Ce4NS3Cl3 (Cmc21)
functional: DFT-r2SCAN
electron DOS mass mde: 28 mₑ
effective density of states in the conduction band at 300 K: 3.7e+21 cm^-3
separation between the lowest conduction band and the next one of the same spin: 0.00 eV
E_CBM(opposite spin) − E_CBM: 0.02 eV
mh* (DOS): 22 mₑ
NV (300 K): 2.6e+21 cm^-3

KLa₂AgS₄ (Cmcm, No. 63)
functional: r2SCAN+rVV10
electron DOS mass mde: 1.4 mₑ
effective density of states in the conduction band at 300 K: 4.3e+19 cm^-3
spacing of the two lowest CBs: 0.00 eV
effective mass (holes): 1.1 mₑ
mh* (DOS): 1.9 mₑ
NV (300 K): 6.5e+19 cm^-3

C3HI2NS (P21/c)
functional: r2SCAN+rVV10
electron DOS mass mde: 4.1 mₑ
effective density of states in the conduction band at 300 K: 2.1e+20 cm^-3
spacing of the two lowest CBs: 0.00 eV
effective mass (holes): 2.1 mₑ
mh* (DOS): 3.2 mₑ
NV (300 K): 1.4e+20 cm^-3

GeB₄O₇ (Pmn2₁, No. 31)
functional: DFT-r2SCAN
electron DOS mass mde: 0.90 mₑ
effective density of states in the conduction band at 300 K: 2.1e+19 cm^-3
spacing of the two lowest CBs: 0.54 eV
effective mass (holes): 2.1 mₑ
mh* (DOS): 2.0 mₑ
NV (300 K): 7e+19 cm^-3